Formula, Space group, Method, Remark, Maximum zone-center phonon frequency (no LO-TO splitting) [cm-1]
WPbBaO6, P312, DFT (PBEsol), without LO-TO splitting, 749
Pt2VS6, C2/m, rVV10, without LO-TO splitting, 327